cubic double perovskite Sr2AlTaO6; GGA-PBE; formation enthalpy: -3.06 eV/atom
EuOs4B4 in #137; GGA-PBE; formation enthalpy: -0.16 eV/atom
KFe(CO3)2 in #205; r²SCAN; formation enthalpy: -1.60 eV/atom
EuMgMo2N4 in #164; r²SCAN; formation enthalpy: -0.97 eV/atom
Ce4NiPbSb3 in #71; r²SCAN; formation enthalpy: -1.05 eV/atom
KBaNbO4 in #12; r²SCAN; formation enthalpy: -2.86 eV/atom
PdAg2Ga6 in #164; r²SCAN; formation enthalpy: -0.10 eV/atom
BaSc2ZrTe6 in #149; r²SCAN+rVV10; formation enthalpy: -1.43 eV/atom
Mn4PtAu in P4/mmm; r²SCAN; formation enthalpy: -0.44 eV/atom
LaRe2Ru2Si2 in #65, without spin polarization; r²SCAN; formation enthalpy: -0.65 eV/atom
Ni5Mn7F24 in P312; r²SCAN+U; formation enthalpy: -2.65 eV/atom
RbZnSb2 in #139; r²SCAN; formation enthalpy: -0.33 eV/atom